Simulation summary

HSE06 run on Ti6CO2 (space group Pnnm), (001) surface, 8.9 Å film finished: calculated band-gap energy = 0.00 eV